Crystal; Symmetry; Case; Method; Remark; Energy of cleavage [J/m^2]
InSbSeTe2; R3m; sheet, 2 layers; PBE+D3(BJ); -; 0.43
O1-CoO2; P-3m1; sheet, 2 layers; PBE+D3(BJ); -; 0.34
antimony(III) telluride; R-3m; 2D form, 2-layer; PBEsol+D3(BJ); -; 0.80
BN; P-6m2; sheet, 4 layers; PBEsol; doubtful: it includes the strain energy of another functional's geometry; 0.03
2H-cadmium iodide; P-3m1; 2D form, 4-layer; PBE+D3(BJ); -; 0.23
iridium ditelluride; P-3m1; 2D form, 3-layer; PBE+D3(BJ); -; 1.11
α-GeSe; Pnma; sheet, 2 layers; rev-vdW-DF2; -; 0.50
ZrHfSe4; C2/m; 2D form, 1L nanosheet; PET-OMAD-S+D3(BJ) (machine-learned potential); -; 0.73
SnGeSeTe; Pm; sheet, 2 layers; rev-vdW-DF2; -; 0.50
2H-molybdenum ditelluride; P6_3/mmc; 2D form, 3-layer; r2SCAN+rVV10; -; 0.37
BiLiCl2Br2; Cmmm; 2D form, 5-layer; MACE-MPA-0+D3(BJ) (machine-learned potential); -; 0.21
NbSe2; P63/mmc; sheet, 3 layers; LDA; -; 0.39